First-principles data

Q: What does PBEsol give for Cd5S3Se2 (R3m) (remark: doubtful)?
A: The lattice thermal conductivity along the c axis at 300 K is 5.245 W/(m K).

Task: estimate the r2SCAN result for Ag2HgGeTe4 (I-42m) (remark: doubtful: two programs disagree under PBEsol).
Answer: lattice thermal conductivity along the c axis at 300 K 0.786 W/(m K)

Task: estimate the PBEsol result for MgHgZn2S4 (R3m) (remark: doubtful: two programs disagree under PBEsol).
Answer: lattice thermal conductivity along the c axis at 300 K 0.673 W/(m K)

Q: What does PBEsol give for GaAl2N3 (I4/mmm) (-1.6% (001) biaxial strain) (remark: doubtful)?
A: The lattice thermal conductivity along the c axis at 300 K is 21.84 W/(m K).